Computed values

RPBE on r2SCAN geometries gives vacancy-mediated migration of palladium in Ti$_{2}$CN (space group I4$_{1}$/amd, no. 141) (alloy with ordered site occupancy, diffusing atom at a Ti lattice site, forming a pair with a missing Ti atom) (remark: not checked against measurements; activation energies built on it missed their lab check) a migration barrier in all three dimensions of 3.48 eV and a maximum saddle-point energy of the dopant-moving jumps, with the lowest dopant–vacancy pair as zero of 1.49 eV. PBEsol on r2SCAN geometries gives Na migration by the interstitial mechanism in RhSi (space group Pnma) (axes b < a < c) (remark: not checked against measurements) a migration energy along [010] of 1.05 eV, a migration barrier within the (100) plane of 1.34 eV, a migration barrier in all three dimensions of 1.67 eV, a solution energy at the highest saddle point, relative to bulk Na of 5.71 eV, a relative energy of the true interstitial configuration, referenced to the most stable configuration with the atom on a host site of 0.24 eV and a direct interstitial hopping barrier (no intermediate substitutional configuration) of 1.10 eV. optB86b-vdW on r2SCAN geometries gives $\mathrm{Os_{i}}$ diffusion in TiSi (space group Pnma, no. 62) (lattice constants b < c < a) (remark: not checked against measurements) a migration energy along [010] of 1.30 eV, a migration barrier in all three dimensions of 1.56 eV and a solution energy at the highest saddle point, relative to bulk Os of 5.51 eV. DFT (r2SCAN) gives Au migration by the vacancy mechanism in NbB2 (space group P6/mmm) (on Nb's site, paired with a vacancy of Nb) (remark: not checked against measurements; the ideal crystal is unstable in this method; activation energies built on it missed their lab check) a migration barrier within the (001) plane of 5.61 eV, an upper bound on the barrier to 3D long-range migration, E$_{m}$ of 7.96 eV and a maximum saddle-point energy of the dopant-moving jumps, with the lowest dopant–vacancy pair as zero of 5.61 eV. DFT (r2SCAN) gives Cd migration by the vacancy mechanism in Ta2AlC (space group P63/mmc) (on Al's site, paired with a vacancy of Al) (remark: not checked against measurements; activation energies built on it missed their lab check) a migration barrier within the (001) plane of 0.69 eV and a maximum saddle-point energy of the dopant-moving jumps, with the lowest dopant–vacancy pair as zero of 0.55 eV. RPBE predicts that diffusion of the interstitial N along the coincidence interface of Al-terminated θ-CuAl2(001) with O-terminated α-quartz SiO2(0001) (3:5 lattice match, 15° rotation, strains of 3.5% and -0.4% in SiO$_{2}$) (remark: the same calculation in r2SCAN missed its lab check; an idealized interface; some host atoms leave their sites in the lowest form) has a migration energy along [010] of 1.97 eV, a migration energy along [-100] of 1.97 eV, a lowest-direction migration energy relative to bulk of 0.47 eV and a migration barrier in the easiest direction minus the bulk's, plus the segregation energy of -0.79 eV. optB86b-vdW on r2SCAN geometries gives vacancy-mediated migration of niobium in TiAl$_{3}$ (space group I4/mmm, no. 139) (begun from Nb on an Al site and an Al vacancy, lowest pair configuration with Nb relocated to an Ti site) (remark: not checked against measurements; activation energies built on it missed their lab check) a migration barrier within the (001) plane of 1.43 eV, an upper bound on the barrier to 3D long-range migration, E$_{m}$ of 1.92 eV and a maximum saddle-point energy of the dopant-moving jumps, with the lowest dopant–vacancy pair as zero of 1.43 eV. DFT (PBEsol) predicts that diffusion of the pair of substitutional Ru and a vacancy on Cu sites along the (112)[1-10] symmetric tilt grain boundary in θ-CuAl2 (remark: not checked against measurements; a path might leave an antisite behind; a lower path may exist) has a migration energy along [1-10] of 2.72 eV, a migration energy along [11-1] of 2.72 eV, a lowest-direction migration energy relative to bulk of 0.76 eV and a migration barrier in the easiest direction minus the bulk's, plus the segregation energy of -0.77 eV. DFT (r2SCAN) gives vacancy-mediated migration of zirconium in Ni$_{2}$Si (space group Pnma, no. 62) (at a Ni lattice site with a paired Ni vacancy, cell axes ordered b < a < c) (remark: not checked against measurements; an upper bound; activation energies built on it missed their lab check) a migration energy along [100] of 1.83 eV, an upper bound on the migration barrier within the (001) plane of 2.01 eV, an upper bound on the barrier to 3D long-range migration, E$_{m}$ of 2.08 eV and a maximum saddle-point energy of the dopant-moving jumps, with the lowest dopant–vacancy pair as zero of 1.72 eV. DFT (PBEsol) gives O interstitial diffusion within the plane of the Σ5 (310)[001] symmetric tilt GB in CsCl-type RhAl (remark: not checked against measurements) a migration energy along [001] of 0.89 eV, a migration energy along [1-30] of 3.06 eV, a lowest-direction migration energy relative to bulk of 0.63 eV and a migration barrier in the easiest direction minus the bulk's, plus the segregation energy of -2.11 eV. PBEsol on r2SCAN geometries gives Mn migration by the interstitial mechanism in NiSi2 (space group Fm-3m) (remark: not checked against measurements) a migration barrier in all three dimensions of 3.86 eV and a solution energy at the highest saddle point, relative to bulk Mn of 3.84 eV. RPBE on r2SCAN geometries gives vacancy-mediated migration of iridium in Nb$_{4}$N$_{3}$ (space group I4/mmm, no. 139) (replacing niobium, with a niobium-site vacancy as its partner) (remark: not checked against measurements; activation energies built on it missed their lab check) a migration barrier within the (001) plane of 3.62 eV, an upper bound on the barrier to 3D long-range migration, E$_{m}$ of 3.75 eV and a maximum saddle-point energy of the dopant-moving jumps, with the lowest dopant–vacancy pair as zero of 2.04 eV. PBEsol on r2SCAN geometries predicts that vacancy-mediated migration of tin in WC (space group P-6m2, no. 187) (replacing tungsten, with a tungsten-site vacancy as its partner) (remark: not checked against measurements; activation energies built on it missed their lab check) has a migration barrier within the (001) plane of 4.21 eV, an upper bound on the barrier to 3D long-range migration, E$_{m}$ of 4.24 eV and a maximum saddle-point energy of the dopant-moving jumps, with the lowest dopant–vacancy pair as zero of 1.41 eV. optB86b-vdW on r2SCAN geometries gives vacancy-mediated migration of yttrium in Re (space group P6$_{3}$/mmc, no. 194) (replacing rhenium, with a rhenium-site vacancy as its partner) (remark: not checked against measurements) a migration energy along [001] of 2.03 eV, an upper bound on the barrier to 3D long-range migration, E$_{m}$ of 2.06 eV and a maximum saddle-point energy of the dopant-moving jumps, with the lowest dopant–vacancy pair as zero of 2.03 eV. DFT (r2SCAN) gives diffusion of the pair of substitutional S and a vacancy on Si sites along the coincidence interface of tetragonal MoSi2(110) with N-terminated TiN(111) (matched at 4:9 surface cells, rotated by 0.1°, TiN strained by 0.9% and 0.6%) (remark: this method missed its lab check; an idealized interface) a migration energy along [-111] of 1.90 eV, a migration barrier in the plane, perpendicular to [-111] of 1.90 eV, a lowest-direction migration energy relative to bulk of 0.75 eV and a migration barrier in the easiest direction minus the bulk's, plus the segregation energy of -0.71 eV. RPBE gives diffusion of the pair of substitutional Mo and a vacancy on Ni sites along the (110) twin boundary in MnP-type NiSi (remark: not checked against measurements) a migration energy along [001] of 2.16 eV, a migration energy along [1-10] of 2.16 eV, a lowest-direction migration energy relative to bulk of 0.25 eV and a migration barrier in the easiest direction minus the bulk's, plus the segregation energy of -0.60 eV. optB86b-vdW on r2SCAN geometries gives vacancy-mediated migration of scandium in TaN (space group P-62m, no. 189) (replacing tantalum, with a tantalum-site vacancy as its partner) (remark: not checked against measurements; activation energies built on it missed their lab check) a migration barrier within the (001) plane of 3.84 eV, an upper bound on the barrier to 3D long-range migration, E$_{m}$ of 4.05 eV and a maximum saddle-point energy of the dopant-moving jumps, with the lowest dopant–vacancy pair as zero of 2.53 eV. PBEsol on r2SCAN geometries predicts that Ta migration by the vacancy mechanism in RuSi (space group Pm-3m) (on Si's site, paired with a vacancy of Si) (remark: not checked against measurements; activation energies built on it missed their lab check) has a migration barrier in all three dimensions of 4.47 eV and a maximum saddle-point energy of the dopant-moving jumps, with the lowest dopant–vacancy pair as zero of 4.47 eV. DFT (PBEsol) gives diffusion of the Si self-interstitial along the coincidence interface of B20 CoSi(001) with Ti(0001) (6:15 coincidence cell, rotation angle 0°, Ti strained by 3.4% and -0.5%) (remark: the same calculation in r2SCAN missed its lab check; an idealized interface; metastable, as the host can rebuild around the defect; not relaxed in its magnetic state; may depend on the cell's width; the interface was relaxed in a higher electronic state) a migration energy along [100] of 2.27 eV. RPBE on r2SCAN geometries predicts that $\mathrm{Cd_{i}}$ diffusion in WSi$_{2}$ (space group I4/mmm, no. 139) (remark: not checked against measurements; a lower, disordered structure isn't counted) has a migration barrier within the (001) plane of 1.12 eV and an upper bound on the barrier to 3D long-range migration, E$_{m}$ of 3.25 eV. HSE06 on r2SCAN geometries gives $\mathrm{Ag_{i}}$ diffusion in HfC (space group Fm-3m, no. 225) (remark: not checked against measurements; a hybrid on so coarse a k-mesh is unreliable in a metal) a migration barrier in all three dimensions of 2.77 eV. hybrid DFT (HSE06) gives $\mathrm{N_{i}}$ diffusion in zinc-blende InP (space group F-43m, no. 216) (path: the lowest for long-range travel, charge +1) (remark: a change of spin could lower the barrier) a barrier height for migration of 1.64 eV. PBEsol on r2SCAN geometries predicts that Ga migration by the vacancy mechanism in VN (space group P-6m2) (on V's site, paired with a vacancy of V) (remark: not checked against measurements; a structure wasn't relaxed in its final electronic state; activation energies built on it missed their lab check) has a migration barrier within the (001) plane of 2.75 eV, an upper bound on the barrier to 3D long-range migration, E$_{m}$ of 3.12 eV and a maximum saddle-point energy of the dopant-moving jumps, with the lowest dopant–vacancy pair as zero of 1.01 eV. PBEsol on r2SCAN geometries predicts that vacancy-mediated migration of vanadium in MoSi$_{2}$ (space group I4/mmm, no. 139) (replacing molybdenum, with a molybdenum-site vacancy as its partner) (remark: not checked against measurements; an upper bound; activation energies built on it missed their lab check) has a migration barrier within the (001) plane of 6.20 eV, an upper bound on the barrier to 3D long-range migration, E$_{m}$ of 8.51 eV and a maximum saddle-point energy of the dopant-moving jumps, with the lowest dopant–vacancy pair as zero of 5.63 eV.